First-principles data

CaCd₃(1 1 1) [Pm-3m] (13.2-Å-thick slab) was studied in GGA-PBE, where its E_vac − EF equals 3.33 eV.
As₂CdSn [R-3m] was studied in GGA-PBEsol, where its length of lattice vector a equals 3.989 Å and its c equals 19.45 Å.
Mg2ZnO3 [P21/m] was studied in rigid-ion Morse (force field), where its volume equals 9.4 Å3/atom.
AsAu₅ [R32] was studied in PET-OMAD-S (machine-learned potential), where its volume equals 17.2 Å3/atom.